{"compound": "sodium calcium tantalum oxide (Na2Ca2Ta3O10)", "space_group": "I4/mmm, no. 139", "system": "at the r2SCAN equilibrium geometry", "method": "r²SCAN + SOC + Boltzmann transport with a constant mean free path", "remark": "the same calculation in r2SCAN missed its lab check; the mean Hall coefficient's sign depends on the scattering that is assumed; may not be converged; so anisotropic that a polycrystal's value can lie far from the mean; numerically unsure, as it hardly conducts in one direction", "apparent carrier density from the size of the mean Hall coefficient at 295 K [×10²² cm⁻³]": 0.173}
{"compound": "zirconium titanium arsenide (ZrTiAs)", "space_group": "I4/mmm, no. 139", "system": "at the r2SCAN equilibrium geometry", "method": "r²SCAN + SOC + Boltzmann transport with a constant mean free path", "remark": "the same calculation in r2SCAN missed its lab check; so anisotropic that a polycrystal's value can lie far from the mean", "apparent carrier density from the size of the mean Hall coefficient at 295 K [×10²² cm⁻³]": 0.726, "Hall mobility at 295 K per nm of mean free path [cm²/(V s)]": 4.86}
{"compound": "calcium cadmium germanide (CaCdGe)", "space_group": "P-62m, no. 189", "system": "at the r2SCAN equilibrium geometry", "method": "r²SCAN + SOC + Boltzmann transport with a constant mean free path", "remark": "the same calculation in r2SCAN missed its lab check; its Fermi surface is small, so slight doping could change this greatly", "apparent carrier density from the size of the mean Hall coefficient at 295 K [×10²² cm⁻³]": 0.0877, "Hall mobility at 295 K per nm of mean free path [cm²/(V s)]": 2.51}
{"compound": "Zr-Be compound Zr2Be17", "space_group": "R-3m, no. 166", "system": "at the r2SCAN equilibrium geometry", "method": "HSE06 + Boltzmann transport with a constant mean free path", "remark": "the same calculation in r2SCAN missed its lab check", "apparent carrier density from the size of the mean Hall coefficient at 295 K [×10²² cm⁻³]": 4.78, "Hall mobility at 295 K per nm of mean free path [cm²/(V s)]": 0.710}
{"compound": "zirconium arsenide (Zr7As4)", "space_group": "C2/m, no. 12", "system": "r2SCAN-optimized geometry with lattice parameters b < c < a", "method": "HSE06 + Boltzmann transport with a constant mean free path", "remark": "the same calculation in r2SCAN missed its lab check; so anisotropic that a polycrystal's value can lie far from the mean", "apparent carrier density from the size of the mean Hall coefficient at 295 K [×10²² cm⁻³]": 1.89, "Hall mobility at 295 K per nm of mean free path [cm²/(V s)]": 1.13}
{"compound": "Ca-Au compound CaAu", "space_group": "Cmcm, no. 63", "system": "at the r2SCAN equilibrium geometry, lattice constants ordered a < c < b", "method": "r²SCAN + Boltzmann transport with a constant mean free path", "remark": "this method missed its lab check", "apparent carrier density from the size of the mean Hall coefficient at 295 K [×10²² cm⁻³]": 11.2, "Hall mobility at 295 K per nm of mean free path [cm²/(V s)]": 0.397}
{"compound": "Sr4Bi3", "space_group": "I-43d", "system": "r2SCAN structure", "method": "PBEsol + Boltzmann transport with a constant mean free path", "remark": "the same calculation in r2SCAN missed its lab check; without dispersion, so weakly bound layers or chains may lie too far apart", "apparent carrier density from the size of the mean Hall coefficient at 295 K [×10²² cm⁻³]": 0.376, "Hall mobility at 295 K per nm of mean free path [cm²/(V s)]": 4.06}
{"compound": "lutetium telluride (Lu7Te)", "space_group": "Cmcm, no. 63", "system": "relaxed using the r2SCAN functional, a the shortest axis and c the longest", "method": "r²SCAN + SOC + Boltzmann transport with a constant mean free path", "remark": "the same calculation in r2SCAN missed its lab check; a lower, magnetic state may exist; so anisotropic that a polycrystal's value can lie far from the mean", "apparent carrier density from the size of the mean Hall coefficient at 295 K [×10²² cm⁻³]": 0.863, "Hall mobility at 295 K per nm of mean free path [cm²/(V s)]": 2.55}
{"compound": "SrCd2", "space_group": "Imma", "system": "r2SCAN structure, axes a < b < c", "method": "r²SCAN + Boltzmann transport with a constant mean free path", "remark": "this method missed its lab check; the bands' parts of the mean Hall coefficient nearly cancel, so unequal scattering could change even its sign", "apparent carrier density from the size of the mean Hall coefficient at 295 K [×10²² cm⁻³]": 20.7, "Hall mobility at 295 K per nm of mean free path [cm²/(V s)]": 0.148}
{"compound": "LuNiC2", "space_group": "Amm2", "system": "r2SCAN structure, axes a < b < c", "method": "r²SCAN + Boltzmann transport with a constant mean free path", "remark": "this method missed its lab check; the lattice has imaginary phonons at 295 K in one or more functionals; so anisotropic that a polycrystal's value can lie far from the mean", "apparent carrier density from the size of the mean Hall coefficient at 295 K [×10²² cm⁻³]": 0.801, "Hall mobility at 295 K per nm of mean free path [cm²/(V s)]": 3.70}
{"compound": "stage-1 rubidium graphite", "system": "relaxed using the r2SCAN functional, a the shortest axis and c the longest", "method": "HSE06 + Boltzmann transport with a constant mean free path", "remark": "the same calculation in r2SCAN missed its lab check; so anisotropic that a polycrystal's value can lie far from the mean", "apparent carrier density from the size of the mean Hall coefficient at 295 K [×10²² cm⁻³]": 1.77, "Hall mobility at 295 K per nm of mean free path [cm²/(V s)]": 1.55}
{"compound": "Y-Pt-In compound YPtIn", "space_group": "P-62m, no. 189", "system": "at the r2SCAN equilibrium geometry", "method": "LAK + Boltzmann transport with a constant mean free path", "remark": "the same calculation in r2SCAN missed its lab check; so anisotropic that a polycrystal's value can lie far from the mean", "apparent carrier density from the size of the mean Hall coefficient at 295 K [×10²² cm⁻³]": 1.33, "Hall mobility at 295 K per nm of mean free path [cm²/(V s)]": 3.13}
{"compound": "cesium-I", "system": "at the r2SCAN equilibrium geometry", "method": "HSE06 + Boltzmann transport with a constant mean free path", "remark": "the same calculation in r2SCAN missed its lab check", "apparent carrier density from the size of the mean Hall coefficient at 295 K [×10²² cm⁻³]": 0.816, "Hall mobility at 295 K per nm of mean free path [cm²/(V s)]": 2.44}
{"compound": "antiperovskite La3InN", "space_group": "Pm-3m", "system": "r2SCAN structure", "method": "r²SCAN + Boltzmann transport with a constant mean free path", "remark": "this method missed its lab check; without dispersion, so weakly bound layers or chains may lie too far apart", "apparent carrier density from the size of the mean Hall coefficient at 295 K [×10²² cm⁻³]": 2.32, "Hall mobility at 295 K per nm of mean free path [cm²/(V s)]": 1.09}
{"compound": "Y-Pd-Zn compound YPdZn", "space_group": "P-62m, no. 189", "system": "at the r2SCAN equilibrium geometry", "method": "PBEsol + Boltzmann transport with a constant mean free path", "remark": "the same calculation in r2SCAN missed its lab check; so anisotropic that a polycrystal's value can lie far from the mean", "apparent carrier density from the size of the mean Hall coefficient at 295 K [×10²² cm⁻³]": 5.58, "Hall mobility at 295 K per nm of mean free path [cm²/(V s)]": 0.796}
{"compound": "Li-Ba-Bi compound Li4Ba3Bi4", "space_group": "Immm, no. 71", "system": "relaxed using the r2SCAN functional, a the shortest axis and c the longest", "method": "r²SCAN + Boltzmann transport with a constant mean free path", "remark": "this method missed its lab check; without dispersion, so weakly bound layers or chains may lie too far apart; so anisotropic that a polycrystal's value can lie far from the mean", "apparent carrier density from the size of the mean Hall coefficient at 295 K [×10²² cm⁻³]": 0.0490, "Hall mobility at 295 K per nm of mean free path [cm²/(V s)]": 10.1}
{"compound": "Lu-Ni-Al compound LuNiAl", "space_group": "P-62m, no. 189", "system": "at the r2SCAN equilibrium geometry", "method": "HSE06 + Boltzmann transport with a constant mean free path", "remark": "the same calculation in r2SCAN missed its lab check; so anisotropic that a polycrystal's value can lie far from the mean", "apparent carrier density from the size of the mean Hall coefficient at 295 K [×10²² cm⁻³]": 5.91, "Hall mobility at 295 K per nm of mean free path [cm²/(V s)]": 0.883}
{"compound": "Zr-Pb-Sn compound Zr5Pb3Sn", "space_group": "P6_3/mcm, no. 193", "system": "at the r2SCAN equilibrium geometry", "method": "r²SCAN + SOC + Boltzmann transport with a constant mean free path", "remark": "the same calculation in r2SCAN missed its lab check; so anisotropic that a polycrystal's value can lie far from the mean", "apparent carrier density from the size of the mean Hall coefficient at 295 K [×10²² cm⁻³]": 2.27, "Hall mobility at 295 K per nm of mean free path [cm²/(V s)]": 1.09}
{"compound": "rhenium carbide (Re2C)", "space_group": "P6_3/mmc, no. 194", "system": "at the r2SCAN equilibrium geometry", "method": "HSE06 + Boltzmann transport with a constant mean free path", "remark": "the same calculation in r2SCAN missed its lab check; so anisotropic that a polycrystal's value can lie far from the mean", "apparent carrier density from the size of the mean Hall coefficient at 295 K [×10²² cm⁻³]": 22.8, "Hall mobility at 295 K per nm of mean free path [cm²/(V s)]": 0.245}
{"compound": "Y2CoGa8", "space_group": "P4/mmm", "system": "r2SCAN structure", "method": "LAK + Boltzmann transport with a constant mean free path", "remark": "the same calculation in r2SCAN missed its lab check; so anisotropic that a polycrystal's value can lie far from the mean", "apparent carrier density from the size of the mean Hall coefficient at 295 K [×10²² cm⁻³]": 1.87, "Hall mobility at 295 K per nm of mean free path [cm²/(V s)]": 2.25}
{"compound": "tantalum boride (Ta5B6)", "space_group": "Cmmm, no. 65", "system": "at the r2SCAN equilibrium geometry, lattice constants ordered a < c < b", "method": "LAK + Boltzmann transport with a constant mean free path", "remark": "the same calculation in r2SCAN missed its lab check", "apparent carrier density from the size of the mean Hall coefficient at 295 K [×10²² cm⁻³]": 2.18, "Hall mobility at 295 K per nm of mean free path [cm²/(V s)]": 2.22}
{"compound": "zirconium copper germanide (ZrCuGe)", "space_group": "Pnma, no. 62", "system": "structure optimized with r2SCAN, axes chosen so that c > a > b", "method": "r²SCAN + SOC + Boltzmann transport with a constant mean free path", "remark": "the same calculation in r2SCAN missed its lab check", "apparent carrier density from the size of the mean Hall coefficient at 295 K [×10²² cm⁻³]": 2.35, "Hall mobility at 295 K per nm of mean free path [cm²/(V s)]": 1.32}
{"compound": "Ca-Ga compound CaGa", "space_group": "Cmcm, no. 63", "system": "at the r2SCAN equilibrium geometry, lattice constants ordered a < c < b", "method": "r²SCAN + Boltzmann transport with a constant mean free path", "remark": "this method missed its lab check; the lattice has imaginary phonons at 295 K in one or more functionals; so anisotropic that a polycrystal's value can lie far from the mean", "apparent carrier density from the size of the mean Hall coefficient at 295 K [×10²² cm⁻³]": 1.33, "Hall mobility at 295 K per nm of mean free path [cm²/(V s)]": 2.56}
{"compound": "La-Sn compound La3Sn4", "space_group": "Cmcm, no. 63", "system": "relaxed using the r2SCAN functional, a the shortest axis and c the longest", "method": "r²SCAN + SOC + Boltzmann transport with a constant mean free path", "remark": "the same calculation in r2SCAN missed its lab check", "apparent carrier density from the size of the mean Hall coefficient at 295 K [×10²² cm⁻³]": 0.626, "Hall mobility at 295 K per nm of mean free path [cm²/(V s)]": 2.52}